Calculated properties

When an ordered monolayer of the phosphonic acid C6H6F9O3P (R-PO(OH)2 → RPO3H* + H*, R = 1H,1H,2H,2H-perfluorohexyl, H* on a surface anion) on bare anatase TiO2(101) (3.45 molecules per nm², 2 per cell) is calculated with optB88-vdW on rev-vdW-DF2 geometries (remark: this kind of calculation missed its lab check; such changes were mostly too negative), the change in work function on coating (the step in the vacuum level, with no band bending) is 0.46 eV.
We ran r2SCAN meta-GGA on Pb on Mg's site in MgO [Fm-3m] (charge +2) and found that its displacement of Pb from the lattice site is 0.00 Å.
We ran optB88-vdW//rev-vdW-DF2 on Al(C2H5)(hfac) adsorbed on Al/Cu-terminated θ-CuAl2(101) (hfac: hexafluoroacetylacetonate) (remark: the same calculation in rev-vdW-DF2 missed its lab check) and found that its formation energy (against Al(s), CH4(g), H2O(g), HF(g) and H2(g)) is 6.83 eV.
We ran RPBE//rev-vdW-DF2 on the reaction Ti(CH3)2(Cp)* → Ti(CH3)2* + (Cp)* on Si/Ti-terminated Ti5Si3(0001) (remark: the program warned about an electronic state; the saddle has no imaginary mode on a rigid slab; the barrier may be far too high, as the path may not begin at the reactant's lowest pose; an earlier saddle may be higher) and found that its activation barrier from the adsorbed reactant is 0.70 eV.
When a gain peak (mostly the bend of OH bonded to two Hf) in the infrared difference spectrum (after less before, reacting groups only, field normal to the surface, 20 cm-1 line width) of the step O-H* + O-Hf(OH)3* → (O)2Hf(OH)2* + H2O (earlier: HfCl4 binds at O-H and loses Cl as HCl, then H2O replaces the grafted group's Cl with OH, releasing HCl (three times)) on hydroxylated monoclinic HfO2(-111) with terminal and bridging OH densities of 2.3 and 2.3 nm⁻² respectively (1.3 nm² surface cell) is calculated with r2SCAN+rVV10 (remark: not checked against measurements; the product may have lower forms), the infrared intensity gained (per cell, as that of one line of the same height) is 1.2 km/mol.
We ran r2SCAN+rVV10//rev-vdW-DF2 on adsorbed cyclo-CCCH2CH2CCHCH2CH2 on the (100) surface of iridium (remark: the same calculation in rev-vdW-DF2 missed its lab check) and found that its formation energy (against CH4(g) and H2(g)) is 6.34 eV.
When Co on the Si site in 3C-silicon carbide [F-43m] (net magnetization 4 μB (q = -1), 3 μB (q = -2)) is calculated with HISS (remark: the spin is unsure; such values missed their lab check), the vertical emission energy if radiative (electron capture at charge -1) is 0.41 eV, the vertical photoionization energy (electron release from charge -2) is 0.99 eV, the vertical emission energy if radiative (hole capture at charge -2) is 1.76 eV and the vertical photoionization energy (hole release from charge -1) is 2.34 eV.
We ran HSE06 hybrid DFT on a missing O atom next to Ge on the Y site in cubic yttrium oxide [Ia-3] (lowest-energy configuration for each charge state) (remark: not checked against measurements) and found that its transition level above valence band (+1/-1) is 4.34 eV, its pressure coefficient of the transition level's height above the valence band (+1/-1) is 27 meV/GPa and its pressure coefficient of the transition level's depth below the conduction band (+1/-1) is 2 meV/GPa.
We ran collision-limit rate theory on ωB97M-V//ωB97X-D3(BJ) on the ligand redistribution HfH3Cl(g) + SiH4(g) → HfH4(g) + SiH3Cl(g) (remark: not checked against measurements; no saddle was found, and the real rate may be far lower) and found that its log10 of an upper bound on the reaction probability per collision (100 °C, high-pressure limit) is -19.2, its log10 of an upper bound on the reaction probability per collision (200 °C, high-pressure limit) is -15.2, its log10 of an upper bound on the reaction probability per collision (300 °C, high-pressure limit) is -12.5 and its log10 of an upper bound on the reaction probability per collision (400 °C, high-pressure limit) is -10.7.
We ran r2SCAN meta-GGA on Mn on Al's site in wurtzite AlN [P63mc] (net spin 3 μB at charge +1 and 4 μB at charge 0) (remark: such values missed their lab check) and found that its relaxation energy (charge +1, from the geometry of charge 0) is 0.70 eV, its Huang Rhys factor (charge +1, from the geometry of charge 0) is 9.1, its effective phonon energy (charge +1, along the +1/0 configuration coordinate) is 68 meV, its relaxation energy (charge 0, from the geometry of charge +1) is 0.78 eV, its Huang Rhys factor (charge 0, from the geometry of charge +1) is 10 and its effective phonon energy (charge 0, along the +1/0 configuration coordinate) is 69 meV.
When a Si dangling bond (backed by two Si and one O) with added Cl near the interface of SiO2 on Si0.75Ge0.25(001) strained to Si (at a depth of 0.8 Å in the Si0.75Ge0.25 from interface 2) is calculated with HISS (remark: one site in one model; the site was built around H, so may be tight; a lower structure may be missing; not checked against measurements), the passivation reaction energy (negative if exothermic) exchanging atoms with Cl2 molecules (Fermi level at mid-gap of Si0.75Ge0.25) is -1.50 eV and the passivation reaction energy (negative if exothermic) from HCl, releasing 1/2 H2 (Fermi level at mid-gap of Si0.75Ge0.25) is -0.48 eV.
When an S atom (bonded to 2 C, and to Ta of the surface) of intact adsorbed thiophene on uncovered, distorted (100) face of TaN in its cubic phase (θ = 0.65 nm⁻²) is calculated with RPBE ΔSCF on r2SCAN+rVV10 geometries (remark: its lab check passed, but had no case like this; the thin slab distorts; the surface is metastable, as it has a lower form; the slab is probably too thin, so it may be 0.4 eV off), the core-level S 2p3/2 binding energy (from the Fermi level, calibrated to one measured line) is 163.40 eV.
We ran r2SCAN meta-GGA on an O atom (bonded to 2 In and 2 Zn; to 3 In and 1 Zn without the defect; 1.80 Å from the defect) at an O vacancy (charge 0; the missing O was bonded to 1 In and 3 Zn; nearest metals Zn at 1.9 Å, In at 2.2 Å, Zn at 2.3 Å, Zn at 2.3 Å and In at 3.3 Å) in amorphous InZnO_x (In/Zn = 2/1) (remark: not checked against measurements; a learned potential made the glass; includes a lasting rearrangement of the glass; with the core hole its sign may differ) and found that its initial-state O 1s binding-energy shift (relative to its element's mean in the defect-free film) is 0.39 eV and its initial-state O 1s binding-energy shift (relative to the same atom without the defect) is 0.16 eV.
We ran r2SCAN meta-GGA on an added Sn atom in a-Ta4N (relaxation started from the biggest holes in the network, averaged over sites) (remark: not checked against measurements; a learned potential made the glass) and found that its solution energy (against bulk Sn) is 0.05 eV.
We ran r2SCAN meta-GGA on an O atom (bonded to 2 Ga; 3.29 Å from the defect) at an O vacancy holding two H (charge 0; as two H on metals; the missing O was bonded to 2 In and 1 Ga; nearest metals Ga at 1.9 Å, Ga at 2.7 Å, In at 2.9 Å, Ga at 3.2 Å and In at 3.3 Å) in amorphous InGaO_x (In/Ga = 1/2) (remark: such values missed their lab check; a learned potential made the glass; the sign means little, as η is near 1) and found that its quadrupole coupling C_Q of ¹⁷O is 5.22 MHz and its field-gradient asymmetry η is 0.92.
When the silyl-transfer reaction RuCl4 + Si2Cl6 → Ru(SiCl3)Cl3 + SiCl4 in the gas phase is calculated with CCSD(T)//ωB97X-D3(BJ) (remark: not checked against measurements; a ground state's spin is unsure), the reaction enthalpy at 298 K is -154.4 kJ/mol.
When the band of the Si-O stretch of O bonded to Hf and Si (mixed with the Hf-O stretch of O bonded to Hf and Si; one mode per cell) at the reacting site after the step O-Hf(C5H5)(NMe2)2* → O-HfH(C5H5)(NMe2)* + MeN=CH2 (earlier: HfCp(NMe2)3 binds at O-H and loses NMe2 as HNMe2) on hydroxylated (101) face of α-cristobalite SiO2 with 4.9 OH nm⁻² present as single silanols (1.6 nm² surface cell) is calculated with r2SCAN+rVV10 (remark: the product may have lower forms), the mean length of the stretching bonds is 1.606 Å, the Cartesian force constant between the bond's two atoms (along the bond) is 26.3 eV/Å² and the share of the named motion in the band is 71 %.
When an O atom (bonded to 3 In and 1 Zn; to 3 In without the defect; 2.66 Å from the defect) at interstitial H (charge -1; as H on metal; nearest metals In at 1.8 Å, In at 1.9 Å, In at 3.0 Å, In at 3.5 Å and Zn at 3.6 Å) in amorphous InZnO_x (In/Zn = 5/1) is calculated with r2SCAN meta-GGA (remark: such values missed their lab check; a learned potential made the glass; usually not the lowest form at this charge), the quadrupole coupling C_Q of ¹⁷O is 2.90 MHz and the field-gradient asymmetry η is 0.72.
We ran r2SCAN on HSE06 geometries on a Hf substitutional in cubic diamond (carbon) (charge +1, spin 1/2, about Cs symmetry, nucleus: C with 4 C at 1.51 to 1.55 Å, 2.22 Å from the atom with the most spin, mean of 2 alike) and found that its net spin on the atom (in its Voronoi cell) is 0.034 electrons.
We ran HSE06-D3(BJ)//r2SCAN+rVV10 on the etch step CH3F(g) → CH3 (on 1 O) + F (on 2 Zr) (CH3F breaking its C-F bond) on pristine monoclinic ZrO2(001) (cell area 1.07 nm²) (remark: not checked against measurements; the surface is metastable, as it has a lower form) and found that its adsorption energy before reaction (negative if bound) is -0.76 eV and its reaction energy (from the separated reactants to the product) is -2.68 eV.
When a struck B lattice atom in boron nitride (BN) [F-43m] (4 N nearest neighbours, 184-atom supercell at 0 K, initial velocity ~3° from [-1-1-1] and 68° from the vector to one of those neighbours, aimed to miss the N atom 4.7 Å ahead by 0.2 Å) is calculated with r2SCAN molecular dynamics, the greatest kinetic energy of any other atom (after a recoil of 24.8 eV) is 3.4 eV, the greatest kinetic energy of any other atom (after a recoil of 29.7 eV) is 2.5 eV, the greatest kinetic energy of any other atom (after a recoil of 35.7 eV) is 5.3 eV, the greatest kinetic energy of any other atom (after a recoil of 42.8 eV) is 10.8 eV, the greatest kinetic energy of any other atom (after a recoil of 51.4 eV) is 17.8 eV and the greatest kinetic energy of any other atom (after a recoil of 56.3 eV) is 22.1 eV.
When (Ca, Zr) co-substituted perovskite BaTiO3 (1 Ca on Ba sites and 1 Zr on Ti sites per 8 formula units) (one stress-free SQS supercell, R3m symmetry, a_pc ≤ b_pc ≤ c_pc) is calculated with PBEsol on r2SCAN+rVV10 geometries (remark: this method missed its lab check), the optical permittivity along a is 5.69, the optical permittivity along b is 5.69 and the optical permittivity along c is 5.69.
We ran rev-vdW-DF2 on the reaction Rh(hfac)(CO)2* → Rh(CO)2* + hfac* on Rh(211) precovered with 5.6 Al per nm² (1.78 nm² cell, hfac: hexafluoroacetylacetonate) (remark: this method missed its lab check on clean surfaces' barriers; it may split as it lands; DFT didn't follow the whole path) and found that its activation barrier from the adsorbed reactant is 2.01 eV.
We ran r2SCAN with a full core hole on an O atom (neighbours In at 2.10 Å (which has 5 O), In at 2.14 Å (6 O), In at 2.19 Å (6 O), In at 2.23 Å (6 O)) in amorphous In-Ga-Zn-O (In:Ga:Zn = 1:2:1) (quenched structure 5, no defects, broadening of 1 eV, energy axis shifted so the ZnO peak matches experiment) (remark: such values missed their lab check; a learned potential made the glass) and found that its onset of the O K-edge absorption (where the cross-section reaches 0.25 Mb) is 531.80 eV, its centroid of the O K-edge absorption (over 528 to 548 eV) is 538.21 eV, its peak energy of the O K-edge absorption (1st of 3 peaks) is 533.9 eV, its peak energy of the O K-edge absorption (2nd of 3 peaks) is 537.2 eV and its peak energy of the O K-edge absorption (3rd of 3 peaks) is 539.4 eV.